We ran ωB97M-V/SMD//B3LYP-D4 on TS1 for aqueous H2O2 oxidation of the Al-N bond in the AlN cluster AlCl2(H2O)-NH2 (3 further explicit waters, etchant at 1 mol/L, multistep oxidation; at this point: Al-O forms and H transfer) and found that its Wiberg index of the scissile Al–N bond to the leaving group is 0.38, its net atomic charge of the aluminum centre from intrinsic atomic orbitals is 1.19 e, its IAO charge on the leaving N is -0.81 e and its Wiberg bond index of the forming Al–O bond is 0.23.
When an N atom (bonded to 2 C, and to Si of the surface) of intact adsorbed pyridine on amorphous Si3N4 surface bearing 4.3 F nm⁻² and 4.3 NH nm⁻² (surface concentration Γ = 0.86 nm⁻²) is calculated with PBEsol ΔSCF on r²SCAN+rVV10 geometries (remark: not checked against measurements; one small patch, and a learned potential made the glass; the surface is metastable, as it has a lower form; less sure, as electrons probably drifted into a level that the hole pulls down), the ΔEB(N 1s) vs. N bonded to 2 C in the free pyridine molecule is 1.13 eV.